Simulation summary

1. GaN, layered hexagonal, buckling suppressed by constraint, Er dopant on 16.7% of cation sites, 0 GPa, Ga40Er8N48 quasirandom supercell, single configuration: HSE06 on r2SCAN+rVV10 geometries (remark: not checked against measurements; 4f levels left out) valence-band maximum relative to that of the wurtzite phase, aligned at the anions 0.72 eV, conduction-band offset relative to the wurtzite phase, aligned at the anions -0.12 eV
2. Ir(111) under 1.5% of biaxial compression: r2SCAN+rVV10 d-band center position of Ir in the first atomic layer, with EF as zero -2.44 eV
3. adsorbed H2O on a dried amorphous SiO2 surface having strained, exposed Si atoms and 1.4 free OH groups per nm², undissociated, 0.69 molecules/nm²: RPBE-D3//r2SCAN+rVV10 (remark: the same calculation in r2SCAN+rVV10 missed its lab check; one small patch, and a learned potential made the glass; the surface is metastable, as it has a lower form; at best metastable, as a reacted form is lower in r2SCAN+rVV10) E_ads (negative for stable adsorption) -0.73 eV
4. Ru(EtCp)2 adsorbed on AlN(0001), with NH2 on three in four of the top Al atoms and NH3 on the rest, undissociated, 1.00 molecules/nm²: ωB97M-V//r2SCAN+rVV10 (remark: not checked against measurements; the slab has an unscreened polarization field) E_ads (negative for stable adsorption) -0.84 eV
5. F occupying the oxygen site in amorphous 1:1:2 In-Ga-Zn oxide, EF at CBM, vs. ½F2 and ½O2, original O-site coordination: 1 Zn (1.97 Å) + 3 In (2.12, 2.17, 2.30 Å): HSE06 (relaxed in HSE06) (remark: a learned potential made the glass; not checked against measurements; one site in one model; includes a lasting rearrangement of the glass) E_form, charge state -1 -0.27 eV
6. the reaction BH3* → BH2* + H* on Mo(110) precovered with 10.7 F per nm², 1.12 nm² cell: harmonic transition-state theory on optB88-vdW//rev-vdW-DF2 (remark: the same calculation in rev-vdW-DF2 missed its lab check on clean surfaces' barriers; the layer rearranges into a higher form than its reference, and a lower one may exist; the layer has a lower arrangement that the search missed) base-10 logarithm of the forward reaction rate constant in s⁻¹ at 200 °C 11.7, base-10 logarithm of the forward reaction rate constant in s⁻¹ at 300 °C 11.9, base-10 logarithm of the forward reaction rate constant in s⁻¹ at 400 °C 12.1, log10 of the site-normalized backward rate constant in s⁻¹ at unit coverages, 300 °C 9.1
7. clean W(110) surface, N,N-dimethylaniline adsorbed, 1.13 nm² slab cell, gas phase at 10 Pa: transition-state theory on r2SCAN+rVV10 log10(equilibrium coverage) of the molecularly adsorbed species at 250 °C, as a fraction of sites and with reactions neglected 0.0
8. amorphous HfOF2, ligand transfer F* + Hhfac → hfac* + HF, which hands hfac to a top Hf atom (originally bonded to 6 F), cell area 1.39 nm²: r2SCAN+rVV10 (remark: one site of one small amorphous model) O-Hf distance of the newly formed bond in the product 2.09 angstrom
9. fluorite CaF2, V_Ca-mediated Cu_Ca diffusion, path: the lowest for long-range travel, charge -2: DFT (r2SCAN) (remark: a rival form or path lies close; the supercell may bias an open shell's anisotropy; not checked against measurements) ΔP_min, lowest principal value of the transition-state elastic dipole tensor less the orientational average of the ground-state one (P > 0 for expansion) -1.8 eV, intermediate principal value of the saddle-point elastic dipole tensor relative to the orientation-averaged ground state (positive = expansive) 5.3 eV, largest principal value of the saddle-point elastic dipole tensor relative to the orientationally averaged ground-state dipole tensor (positive for lattice expansion) 13.7 eV
10. dissociation step *Ru(C2H4)Cl3 → *RuCl3 + *C2H4 on the (0001) facet of Ru: optB88-vdW//rev-vdW-DF2 (remark: this method puts whole depositions too far uphill) reaction energy with each species adsorbed separately 0.32 eV
11. O vacancy near the interface of HfO2/SiO2 on Si(001), 0.1 Å into the amorphous HfO2 from interface 2, the first interface of SiO2 with HfO2, total charge +1, reaction: H in the O vacancy → the vacancy + H on a nearby anion: HSE06 + transition-state theory with a kT/h prefactor (remark: one path at one site in one model; the products have a lower arrangement; not checked against measurements) log10(k_rev/s⁻¹) with zero-point energy correction at 125 °C 7.0, log10(k_rev/s⁻¹) with zero-point energy correction at 400 °C 9.7
12. amorphous indium gallium oxide with an atomic In:Ga ratio of 1:1, In atom (neighbours O at 2.05, 2.09, 2.16, 2.22 and 2.23 Å; nearest metal In at 3.29 Å; 1.92 Å from the defect) at an O vacancy (charge +2; the missing O was bonded to 3 In; nearest metals In at 1.9 Å, In at 2.3 Å, In at 2.4 Å, In at 3.1 Å and Ga at 3.2 Å): LAK ΔSCF on r2SCAN geometries (remark: not checked against measurements; a learned potential made the glass; without the cell's charged background, about 0.2 eV higher per unit of positive charge) ΔBE(In 3d) relative to the In mean in the defect-free film 0.18 eV